r2SCAN run on Be₃OF₄ in Amm2 finished: volume per atom = 9.3 Å³ per atom
r2SCAN run on chromium oxide (CrO) in P4₂/mmc finished: net spin moment = 0.00 μ_B/atom
PBE run on iron oxide (Fe₂O₃) in C2/m finished: calculated energy gap = 0.34 eV; vs experiment: Fe2O3 (hematite, R-3c): band gap = 2.1 eV (n-type)
r2SCAN+U run on manganese chromium fluoride (MnCrF₅) in C2/c finished: bulk elastic modulus = 87 GPa
HSE06 run on rubidium lithium zinc sulfide (RbLiZnS₂) in I4̄m2 finished: calculated energy gap = 3.79 eV
r2SCAN run on LiLuOF₂ in Pbcm finished: volume per atom = 11.5 Å³ per atom
r2SCAN+U run on bismuth cobalt hafnium oxide (Bi₂CoHfO₆) in R3 finished: mass per unit volume = 9.16 g cm⁻³, E_compound − E_competing phases = 53 meV/atom
r2SCAN+U run on FeThI5Br in P-1 finished: volume per atom = 47.1 Å³ per atom